With r2SCAN, we obtain for Y2Mo4O15 (P21/c) a √⟨u_a²⟩ of Y at 298 K of 0.085 Å, a b-axis RMS displacement of Y at 298 K of 0.079 Å, a u_rms of Y along c at 298 K of 0.084 Å, a √⟨u_a²⟩ of Mo at 298 K of 0.091 Å, a b-axis RMS displacement of Mo at 298 K of 0.086 Å and a u_rms of Mo along c at 298 K of 0.089 Å.
With r²SCAN+rVV10, we obtain for Ca4SbNTe (Cmcm, no. 63) a √⟨u_a²⟩ of Ca at 298 K of 0.099 Å, a b-axis RMS displacement of Ca at 298 K of 0.098 Å, a u_rms of Ca along c at 298 K of 0.100 Å, a √⟨u_a²⟩ of Sb at 298 K of 0.093 Å, a b-axis RMS displacement of Sb at 298 K of 0.085 Å and a u_rms of Sb along c at 298 K of 0.093 Å.
With r2SCAN, we obtain for Sc11Ge10 (I4/mmm) a u_rms of Sc along c at 298 K of 0.084 Å, a Sc RMS displacement ⊥ c at 298 K of 0.084 Å, a u_rms of Ge along c at 298 K of 0.094 Å and a Ge RMS displacement ⊥ c at 298 K of 0.080 Å.
With r²SCAN+U, we obtain for potassium uranium molybdenum oxide (K4U3MoO12) (I4/mmm, no. 139) a u_rms of O along c at 298 K of 0.114 Å and an O RMS displacement ⊥ c at 298 K of 0.115 Å.
Calculations on monazite-type lead selenate with r2SCAN yield a √⟨u_a²⟩ of O at 298 K of 0.131 Å, a b-axis RMS displacement of O at 298 K of 0.137 Å and a u_rms of O along c at 298 K of 0.131 Å.
With r2SCAN, we obtain for SrHfGeO5 (C2/c, no. 15) a √⟨u_a²⟩ of Sr at 298 K of 0.113 Å, a b-axis RMS displacement of Sr at 298 K of 0.070 Å, a u_rms of Sr along c at 298 K of 0.165 Å, a √⟨u_a²⟩ of Hf at 298 K of 0.067 Å, a b-axis RMS displacement of Hf at 298 K of 0.067 Å and a u_rms of Hf along c at 298 K of 0.062 Å.
With r2SCAN, we obtain for calcium silver antimonide (CaAgSb) (Pnma, no. 62) a √⟨u_a²⟩ of Sb at 298 K of 0.103 Å, a b-axis RMS displacement of Sb at 298 K of 0.096 Å and a u_rms of Sb along c at 298 K of 0.104 Å.
Calculations on strontium manganese tin oxide (Sr2MnSn2O8) (C2/m, no. 12) with r²SCAN+U yield a √⟨u_a²⟩ of Sr at 298 K of 0.075 Å, a b-axis RMS displacement of Sr at 298 K of 0.077 Å, a u_rms of Sr along c at 298 K of 0.090 Å, a √⟨u_a²⟩ of Mn at 298 K of 0.067 Å, a b-axis RMS displacement of Mn at 298 K of 0.064 Å and a u_rms of Mn along c at 298 K of 0.057 Å.